Calculated properties

When Ga4PBi2Sb (I-42m) is calculated with DFT (PBEsol), the cell parameter a is 6.031 Å, the c-axis lattice parameter is 12.12 Å, the D_calc is 6.403 g/cm³, the average nearest-neighbour interatomic distance is 2.510 Å, the shortest center-to-vertex distance in the Bi coordination polyhedron is 2.697 Å and the longest Bi bond length in the first coordination shell is 2.697 Å.

We ran DFT (PBE) on YFe6Ga6 (Immm) and found that its E_f is -0.3 eV atom⁻¹.

We ran Tersoff (force field) on Ge5Si3 (Cm) (-4.5% biaxial strain in the (001) plane, other dimensions held) and found that its strain energy per atom is 61.70 meV atom⁻¹ and its average in-plane stress (tensile positive) is -11.16 GPa.

When YScGaN3 (C2/m) is calculated with r2SCAN meta-GGA, the E_f is -1.4 eV atom⁻¹.

When a 2D slab of tungsten molybdenum oxide WMoO6 (-0.75% biaxial strain in its plane) is calculated with revTPSS (remark: doubtful), the IP is 8.2 eV.

We ran r2SCAN meta-GGA on CsCl-type HfRu and found that its density of electronic states g(E) within roughly 0.2 eV on either side of the Fermi level is 0.181 states/eV per atom, its Fermi-surface average of vF is 7.899 10⁵ m/s, its isotropic shear modulus μ (Hill approximation) is 110.0 GPa, its isotropic Young's modulus in the Voigt–Reuss–Hill (VRH) scheme is 281.3 GPa, its elastic stiffness constant C11 is 416.9 GPa and its elastic stiffness constant C12 is 110.0 GPa.

When the Mo-Ru-Co compound MoRu2Co (P4/mmm) is calculated with DFT (PBE), the B0 is 284 GPa.

When the titanium iridium oxide TiIrO4 (Cmmm) is calculated with DFT (PBEsol), the cell parameter a is 6.403 Å, the cell length b is 6.442 Å, the c-axis lattice parameter is 3.058 Å, the D_calc is 8.007 g/cm³, the average nearest-neighbour interatomic distance is 1.968 Å and the shortest center-to-vertex distance in the Ti coordination polyhedron is 1.966 Å.

We ran GLLB-SC on HfSnTe2Se2 (C2) (+1.5% uniaxial strain along [100], other dimensions held) (remark: doubtful) and found that its hole conductivity effective mass (directional harmonic mean) is 0.770 m_0.

We ran GFN1-xTB (tight binding) on SnSi4Ge5 (I-4m2) and found that its B0 is 74 GPa.

We ran DFT (PBE) on 2H-YCuO2 (P63/mmc) and found that its lowest zone-centre optic mode frequency (negative when imaginary) is 38.35 cm^-1 and its direction-averaged optical dielectric constant is 4.869.

We ran SevenNet-0 (machine-learned potential) on In8P3As2Sb3 (Pm) and found that its Debye temperature (elastic) is 174.4 K.